## single-layer PdSe2 supported on VS2
r2SCAN+rVV10 with HSE06 band edges results
remark: this method failed a lab check: a barrier's change between two contacts, against spectra
Schottky barrier to the conduction band: 1.62 eV
Schottky barrier to the valence band: 0.625 eV

## CuCrO2(1-102) covered by SrHg(100)
r2SCAN+rVV10 with HSE06 band edges results
remark: this method failed a lab check: a barrier's change between two metals on one substrate
Schottky barrier to the conduction band: 1.51 eV
Schottky barrier to the valence band: 1.75 eV

## Pnma Ni3B(011) on Fm-3m NdN(100)
r2SCAN+rVV10 with HSE06 band edges results
remark: this method failed a lab check: a barrier's change between two metals on one substrate; 4f levels left out
Schottky barrier to the conduction band: -0.190 eV
Schottky barrier to the valence band: 0.685 eV

## YPO4(100) covered by PaN(111)
r2SCAN+rVV10 with HSE06 band edges results
remark: this method failed a lab check: a barrier's change between two metals on one substrate
Schottky barrier to the conduction band: 2.60 eV
Schottky barrier to the valence band: 5.27 eV

## BiOF(001) covered by Y2C(10-14)
r2SCAN+rVV10 with HSE06 band edges results
remark: this method failed a lab check: a barrier's change between two metals on one substrate
Schottky barrier to the conduction band: -0.245 eV
Schottky barrier to the valence band: 4.45 eV

## P63/mmc CuS(0001) on Pm-3m SrTiO3(100)
r2SCAN+rVV10 with HSE06 band edges results
remark: this method failed a lab check: a barrier's change between two metals on one substrate
Schottky barrier to the conduction band: 0.228 eV
Schottky barrier to the valence band: 3.11 eV

## FeGa3(001) covered by MoP(10-10)
r2SCAN+rVV10 with HSE06 band edges results
remark: this method failed a lab check: a barrier's change between two metals on one substrate
Schottky barrier to the conduction band: 0.272 eV
Schottky barrier to the valence band: 0.649 eV

## Pd(001) on Ta2O5(100) (B-type pentoxide structure)
r2SCAN+rVV10 with HSE06 band edges results
Schottky barrier to the conduction band: 1.08 eV

## PtSi/GaP(100) interface
r2SCAN with HSE06 band edges results
remark: this method failed a lab check: a barrier's change between two contacts on one III–V crystal; this method failed a lab check: a barrier's change between two nitrides or other such compounds on Si or Ge
Schottky barrier to the conduction band: 1.44 eV
Schottky barrier to the valence band: 0.796 eV

## MgTiO3(0001) covered by WSi2(110)
r2SCAN+rVV10 with HSE06 band edges results
remark: this method failed a lab check: a barrier's change between two metals on one substrate
Schottky barrier to the conduction band: 1.64 eV
Schottky barrier to the valence band: 3.63 eV

## Hf/AlSb(110) interface
r2SCAN with HSE06 band edges results
remark: this method failed a lab check: a barrier's change between two contacts on one III–V crystal; this method failed a lab check: a barrier's change between two nitrides or other such compounds on Si or Ge
Schottky barrier to the conduction band: 0.660 eV
Schottky barrier to the valence band: 0.911 eV

## TiGe2/ZnTe(110) interface
r2SCAN with HSE06 band edges results
remark: this method failed a lab check: a barrier's change between two contacts on one III–V crystal; this method failed a lab check: a barrier's change between two nitrides or other such compounds on Si or Ge
Schottky barrier to the conduction band: 1.03 eV
Schottky barrier to the valence band: 0.930 eV

## Al2TiO5(010) covered by Mg(0001)
r2SCAN+rVV10 with HSE06 band edges results
remark: this method failed a lab check: a barrier's change between two metals on one substrate
Schottky barrier to the conduction band: 0.443 eV
Schottky barrier to the valence band: 4.28 eV

## Pm-3m Ba3SnO(110) on C2/m Lu2Si2O7(110)
r2SCAN+rVV10 with HSE06 band edges results
remark: this method failed a lab check: a barrier's change between two metals on one substrate
Schottky barrier to the conduction band: 0.887 eV
Schottky barrier to the valence band: 5.84 eV

## single-layer MoSSe (S side down) supported on RuAl(110)
r2SCAN+rVV10 with HSE06 band edges results
remark: this method failed a lab check: a barrier's change between two contacts, against spectra
Schottky barrier to the conduction band: 0.662 eV
Schottky barrier to the valence band: 1.29 eV

## SiS2(010) covered by Au(111)
r2SCAN+rVV10 with HSE06 band edges results
remark: this method failed a lab check: a barrier's change between two metals on one substrate
Schottky barrier to the conduction band: 1.47 eV
Schottky barrier to the valence band: 2.41 eV